The reaction O-H* + O-Hf(NEtMe)3* → (O)2Hf(NEtMe)2* + HNEtMe (later ligand exchange; following O-H* + Hf(NEtMe)4 → O-Hf(NEtMe)3* + HNEtMe; the grafted Hf is bonded to two O of the surface) on amorphous InGaZnO4 with 6.9 OH per nm² (1.16 nm² cell) was studied in r²SCAN+rVV10 (remark: not checked against measurements; may be largely strain; one patch of a glass that a learned potential made; other bonds change too), where its ΔE to the non-interacting products (reaction energy) equals 2.31 eV and its energy cost of desorbing the gaseous product from the surface equals 2.41 eV.

Within r²SCAN+rVV10, GaMe3 adsorbed on hydroxylated monoclinic HfO2(001), with 7.6 bridging OH per nm² (coverage 0.95 × 10¹⁴ cm⁻², molecular state) is found to have a shortest Ga-O bond length between adsorbate and surface of 2.06 Å and a largest change in d(Ga–C) from the free to the adsorbed molecule of 0.047 Å.

B on Si's site next to Pt on Si's site in diamond cubic Si in Fd-3m (charge 0, spin 1/2, about C3v symmetry, nucleus: Si with 4 Si at 2.35 to 2.40 Å, 3.64 Å from the atom with the most spin, mean of 3 alike) was studied in DFT-HSE06 (remark: the isotropic part lacks core polarization), where its smallest-magnitude principal value of the ²⁹Si hyperfine tensor equals -27.3 MHz, its median-magnitude eigenvalue of A(²⁹Si) equals -27.9 MHz and its ²⁹Si principal hyperfine coupling constant of largest magnitude equals -45.3 MHz.

Within r²SCAN ΔSCF on r²SCAN+rVV10 geometries, a Cl atom (in BClH2N; bonded to B) of the adsorbed product of the step O-BCl2* + NH3 → O-BCl(NH2)* + HCl (earlier: BCl3 binds at O-H and loses Cl as HCl) on α-cristobalite SiO$_2$ (101) with silanol number α$_{OH}$ = 4.9 nm⁻² (single silanols) (adsorbed at an areal density of 0.61/nm²) (remark: not checked against measurements; the product may have lower forms) is found to have a Cl 2p3/2 XPS chemical shift referenced to the Cl atom bonded to B in the free BCl$_3$ molecule of -1.06 eV, an initial-state contribution to the chlorine 2p3/2 chemical shift from chlorine bonded to boron in BCl$_3$ vapour of -0.40 eV and a final-state effect on the Cl 2p3/2 core-electron binding energy shift from Cl bonded to B in gaseous BCl$_3$ of -0.66 eV.

A surface Ru atom (bonded to 9 Ru, and to Mo of the adsorbate; level with the adsorbate-free surface's top heavy atom) beside reacted MoOCl4 (split into ClMoO (on Ru) and 3 × Cl (on Ru)) on clean Ru(0001) (adsorbed at an areal density of 0.99/nm²) was studied in RPBE ΔSCF on r²SCAN+rVV10 geometries (remark: its lab check passed, but had no case like this; other products may be lower), where its Ru 3d5/2 XPS peak position on a Fermi-referenced binding-energy scale calibrated with one measured line equals 279.89 eV and its ruthenium 3d5/2 core-electron binding energy shift (ΔCEBE) from the same level in the substrate equals -0.10 eV.

The reaction N-H* + Ru(PhEt)(Et-chd) → N-Ru(Et-chd)(PhEt·H)* (Ru(PhEt)(Et-chd) = (1-ethyl-1,4-cyclohexadiene)(ethylbenzene)ruthenium) at a full inhibitor layer of acetylacetone (enol) (bound by Hacac + NH2* → C5H7O2* + NH3; 3.4 per nm²), less one molecule per cell, on amorphous Si3N4 with 4.3 NH2 and 4.3 NH per nm² (1.16 nm² cell) was studied in r²SCAN+rVV10 (remark: not checked against measurements; a higher saddle may lie on the way; its edge-sharing tetrahedra may be unusually reactive; one patch of a glass that a learned potential made; the slab has a lower form), where its apparent barrier (transition state vs. separated reactants) equals 2.09 eV, its surface reaction barrier starting from the adsorbed state equals 2.94 eV and its ΔE$_{TS}$, inhibited minus uninhibited surface, each at its best site equals 1.12 eV.